DFT results

We ran PBEsol on r²SCAN geometries on Re on Ru's site at the I2 stacking fault on (0001) in Ru (space group P63/mmc) (remark: not checked against measurements; the reference site may not be converged) and found that its ΔE_seg (site adjacent to the fault plane, nearest position, negative = segregation favored) is 0.017 eV and its segregation energy at the lowest-energy site near the fault (negative = bound) is -0.018 eV.
When Re substituting for Cu at the (111) coherent twin boundary in Cu (copper) (space group #225) is calculated with RPBE on r²SCAN geometries (remark: not checked against measurements), the ΔE_seg (site adjacent to the fault plane, nearest position, negative = segregation favored) is 0.063 eV and the segregation energy at the lowest-energy site near the fault (negative = bound) is -0.009 eV.
We ran rev-vdW-DF2 on Co/Si-terminated CoSi(100) with one Si atom in the outermost plane replaced by Zn (remark: this method missed its lab check on pure metals) and found that its E_segr from a like site at 4.4 Å depth to this site (negative if exothermic) is -0.25 eV.
We ran HSE06 on r²SCAN geometries (VASP) on Mg substituting for In at the (111) coherent twin boundary in InP (indium(III) phosphide) (space group #216) (rotational twin, defect charge q = -1) (remark: not checked against measurements; uncertain by about 0.005 eV from the potential step across the fault) and found that its dopant segregation energy at the site closest to the fault plane, taken from the side of the polar fault with the lower dopant energy, negative values meaning segregation is favored is -0.002 eV and its minimum segregation energy over sites near the planar fault, for the side of the polar fault on which the defect has the lower energy, negative if bound to the fault is -0.003 eV.
We ran r2SCAN meta-GGA on As on Si's site at the stacking fault on (0001) in TaSi2 (space group P6222) (with a shift of 1/6[2-1-10]) (remark: not checked against measurements) and found that its ΔE_seg (site adjacent to the fault plane, nearest position, negative = segregation favored) is -0.156 eV, its segregation energy at the lowest-energy site near the fault (negative = bound) is -0.296 eV and its change in fault energy per 1% of sites, estimated for a dilute random solid solution is -6.1 mJ/m².
We ran HSE06 on r²SCAN geometries on B_Ga at the ISF on the (111) plane in GaSb (gallium antimonide) (space group #216) (defect charge of 0) (remark: not checked against measurements) and found that its ΔE_seg (site adjacent to the fault plane, nearest position, negative = segregation favored) is 0.027 eV and its segregation energy at the lowest-energy site near the fault (negative = bound) is -0.008 eV.
When substitutional Mg on the Al site at the maximum of the generalized stacking fault energy (GSFE) curve for 1/6[11-2] slip on the (111) plane in Al (aluminum) (space group #225) is calculated with r2SCAN meta-GGA (remark: not checked against measurements), the ΔE_seg (site adjacent to the fault plane, nearest position, negative = segregation favored) is -0.055 eV and the change in fault energy per 1% of sites, estimated for a dilute random solid solution is -2.6 mJ/m².
When Hf in place of one Si atom in the top plane of the Si-terminated IrSi(011) surface (axes b < a < c) is calculated with BEEF-vdW on rescaled rev-vdW-DF2 geometries (remark: the same calculation in rev-vdW-DF2 missed its lab check on pure metals; reference state: a whole plane shifted sideways, so it may depend on the slab's size), the E_segr from a like site at 4.5 Å depth to this site (negative if exothermic) is -0.44 eV.
When Os on Rh's site at the intrinsic stacking fault on (111) in Rh (space group Fm-3m) is calculated with PBEsol on r²SCAN geometries (remark: not checked against measurements), the ΔE_seg (site adjacent to the fault plane, nearest position, negative = segregation favored) is -0.059 eV.
When substitutional Sn on the Ir site at the maximum of the generalized stacking fault energy (GSFE) curve for 1/6[11-2] slip on the (111) plane in Ir (iridium) (space group #225) is calculated with RPBE on r²SCAN geometries (remark: not checked against measurements), the ΔE_seg (site adjacent to the fault plane, nearest position, negative = segregation favored) is -0.309 eV.
We ran PBEsol on r²SCAN geometries on substitutional Pd on the Al sublattice at an anti-phase boundary on (110) in RuAl (ruthenium aluminide) (space group #221) (fault vector 1/2[1-11], slid laterally off the ideal configuration) (remark: not checked against measurements) and found that its ΔE_seg (site adjacent to the fault plane, nearest position, negative = segregation favored) is -0.478 eV.
When one Ge atom in place of Si at a (4,4) stacking fault (quadruple Shockley type) on the (0001) plane of SiC (silicon carbide) (space group #186) (4H, Zhdanov sequence towards the Si face, q = 0) is calculated with r²SCAN (VASP) (remark: not checked against measurements), the ΔE_seg = E(site nearest fault plane) − E(bulk hexagonal site) is -0.001 eV.